Calculated properties

4H-SiC, complex of a Sc atom occupying a Si lattice site and a Mg atom occupying a Si lattice site, 4H polytype, charge -1, spin 1, on the hexagonal site of Si and the quasi-cubic site of Si, about C1 symmetry, nucleus: Si with 4 C at 1.81 to 1.89 Å, 1.81 Å from the atom with the most spin by DD-PBE0 on HSE06 geometries (remark: the ground state is unsure) => net spin on the atom (in its Voronoi cell) 0.006 electrons
alpha-CaF<sub>2</sub>, P atom occupying a F lattice site by DD-RSH-CAM => displacement of the P atom from the lattice site (charge +2) 2.90 Å
a single Co adatom on Ru(0001) with Pb in a quarter of its top layer by r2SCAN+rVV10 (remark: this method missed its lab check on metal adatoms; the adatom is metastable, as it's lower once it enters or rearranges the surface; the slab's magnetism may be an artefact; the added element's arrangement is assumed) => adsorption energy from the free atom (negative if bound) -3.550 eV
aqueous oxidation of the Si-H bond of Si(SiH<sub>3</sub>)<sub>2</sub>F-H (a cluster model of silicon) by peracetic acid with HF, 3 additional explicit water molecules, 1 M preassociated etchant, stepwise oxidation by PBE0-D3(BJ)/SMD//B3LYP-D4 (remark: this method missed its lab check) => Gibbs energy of the reactant complex relative to the separated reactants (25 °C) 22.2 kJ/mol, Gibbs energy of the intermediate relative to the separated reactants (adduct, 25 °C) 35.3 kJ/mol, Gibbs energy of the second transition state relative to the separated reactants (H-O forms, Si-H breaks, O-O breaks and 2 H transfers, 25 °C) 79.2 kJ/mol, Gibbs energy of the product complex relative to the separated reactants (25 °C) -425.1 kJ/mol